compound; case; functional; remark; result
reaction Ru(hfac)(CO)2* → Ru(hfac)(CO)* + CO* on Ru(0001); hfac: hexafluoroacetylacetonate; rev-vdW-DF2; this method puts whole depositions too far uphill; reaction energy for separately adsorbed reactants and products 0.06 eV
NH₂NH(a) → NHNH(a) + H(a) on the Mo(321) facet; -; optB88-vdW//rev-vdW-DF2; not checked against measurements; reaction energy for separately adsorbed reactants and products -0.76 eV
amorphous SiO₂ film surface with an areal OH density of 4.1/nm²; reaction O-H* + SiH3(NiPr2) → O-SiH2(NiPr2)* + H2 (SiH3(NiPr2) = (diisopropylamino)silane), 1.45 nm² cell; ωB97M-V//r2SCAN+rVV10; "not checked against measurements; one patch of a glass that a learned potential made; the slab has a lower form"; "reaction energy including product desorption, relative to the separated reactants -1.58 eV; ΔE, separated reactants → separated products, annealed surface -1.68 eV"